DFT results

Formula  Case  Functional  Remark  Result
single Ru adatom on the Mo(110) surface alloy with 25 at.% In in the outermost layer  -  transition-state theory on RPBE with r²SCAN+rVV10's prefactor  not checked against measurements; the added element's arrangement is assumed; the prefactor is assumed, and may be tenfold off  kex per path, adatom ↔ surface atom (T = 25 °C) 6.7e-17 s⁻¹; kex per path, adatom ↔ surface atom (T = 100 °C) 3.4e-11 s⁻¹; kex per path, adatom ↔ surface atom (T = 250 °C) 0.00011 s⁻¹; kex per path, adatom ↔ surface atom (T = 400 °C) 0.45 s⁻¹
gaseous CH2FCN  name: fluoroacetonitrile  PBE0-D3(BJ)//ωB97X-D3(BJ)  -  VIE 12.55 eV; ionization energy (adiabatic) 12.14 eV
ZrO₂ + 12.5 at.% Sn (cation basis), orthorhombic Pbca, antipolar  fully relaxed Zr₂₈Sn₄O₆₄ supercell, one special quasi-random structure  HSE06 on r²SCAN+rVV10 geometries  not checked against measurements  highest occupied level relative to that of the polar Pca2_1 phase, aligned at the anions -0.11 eV; conduction-band-minimum shift from the polar Pca21 phase's value, anion-aligned -0.14 eV
reaction iPr-amd* + O* → CH3CH(CH2)NC(CH3)NCH(CH3)CH3* + OH* on Co(0001)  iPr-amd: N,N'-diisopropylacetamidinate  harmonic transition-state theory on rev-vdW-DF2  this method missed its lab check on barriers  log10 of the forward rate coefficient in s⁻¹ per surface site at 200 °C, for unit coverages of the reactants -1.5; log10 of the forward rate coefficient in s⁻¹ per surface site at 300 °C, for unit coverages of the reactants 0.8; log10 of the forward rate coefficient in s⁻¹ per surface site at 400 °C, for unit coverages of the reactants 2.5; log₁₀(k_−1/s⁻¹), reverse step, per site with θ = 1 for each reacting adsorbate, T = 300 °C 2.1
a free-standing (111) film of 2 cation layers cut from polar orthorhombic (Pca21) ZrO2  polar axis c, with 4 H2O taken up on each face per 46 Å² cell  r²SCAN+rVV10  not checked against measurements  mean cation q_Bader (cation layer 1 from the +P face) 2.68 e; mean cation q_Bader (cation layer 2 from the +P face) 2.69 e
wurtzite AlN with Ca on 8.33% of the cation sites and Zr on 8.33% of the cation sites  (0001) film at +3% biaxial strain, one quasi-random Al40Ca4Zr4N48 cell  r²SCAN+rVV10  -  average Born effective charge of Al perpendicular to the c axis 2.59 e; mean Z*zz of Al (z ∥ c) 2.77 e; average Born effective charge of Ca perpendicular to the c axis 2.10 e; mean Z*zz of Ca (z ∥ c) 2.35 e; average Born effective charge of Zr perpendicular to the c axis 3.79 e; mean Z*zz of Zr (z ∥ c) 4.38 e
Ru(0001) slab with an ordered (2×2) overlayer of O adatoms in threefold hcp positions (¼ monolayer)  B atom (bonded to 4 H and B, and to Ru of the surface) of intact adsorbed B2H6, surface concentration Γ = 0.99 nm⁻²  r²SCAN ΔSCF on r²SCAN+rVV10 geometries  its lab check passed, but had no case like this; at best metastable, as a reacted form is lower  B 1s BE (vs. EF, one-point calibration to experiment) 189.78 eV
SiON wet-etch step in which OH⁻ cleaves the Si-O bond of the model cluster Si(NH₂)(OH)₂-OSiH₃ in water  3 additional explicit water molecules, 1 M etchant, associative mechanism  LC-ωPBE-D3(BJ)/SMD//B3LYP-D4  this method missed its lab check; the change with temperature is unreliable  base-10 logarithm of the per-bond Eyring rate in s⁻¹ at 80 °C and an etchant concentration of 1 mol L⁻¹ 4.6
the bcc Mo(110) / about 10 Å of melt-quenched Ta3SiN2 / bcc Mo(110) junction  mean of 3 small samples, listed from the bottom up, close-packed rows parallel  r²SCAN + Landauer transport  this method missed its lab check on sharp joins of pure metals; a learned potential made the glass  area-normalized resistance 3.49 fΩ m²
reactant complex of the gas-phase ligand exchange Ti(N(CH3)2)4 + AlCl3 → Ti(N(CH3)2)3Cl + Al(N(CH3)2)Cl2  calculated as a singlet  ωB97M-V//ωB97X-D3(BJ)  not checked against measurements  ΔH(298 K) relative to separated reactants -189.9 kJ/mol
bare W(110) surface  Hf atom (in C10H9ClHf; bonded to 10 C and Cl, and to 3 W of the surface) of reacted HfCp2Cl2 (split into C10H9ClHf (on W), H (on W) and Cl (on W)), surface concentration Γ = 0.88 nm⁻²  PBEsol ΔSCF on r²SCAN+rVV10 geometries  its lab check passed, but had no case like this; its calibration, in a metal, may not carry over; other products may be lower; less sure for a transition metal in a compound  Hf 4f7/2 BE (vs. EF, one-point calibration to experiment) 15.31 eV
a vacancy of N at the 180° domain wall on (10-10) in wurtzite GaN  the zigzag inversion boundary IDB*, charge +1, one defect per 99 Å² of wall, wall moving held flat  PBEsol on r²SCAN+rVV10 geometries  not checked against measurements  activation energy for motion of an equal area of pristine domain wall 3.305 eV